Simulation summary

compound & symmetry & system & theory & true shear stress τ at γ = 1.4% [GPa] & true shear stress τ at γ = 3.5% [GPa] & true shear stress τ at γ = 7% [GPa] & true shear stress τ at γ = 10.5% [GPa] & true shear stress τ at γ = 14% [GPa] & true shear stress τ at γ = 17.5% [GPa] \\
\hline
indium monophosphide & F-43m & ordered alloy with germanium at a site fraction x = 1/8 on the indium sublattice, neutral In7GeP8 supercell, space group F-43m, (111)[11-2] shear, all other stress components relaxed & PBEsol & 0.28 & 0.67 & 1.23 & 1.64 & 1.98 & 2.30 \\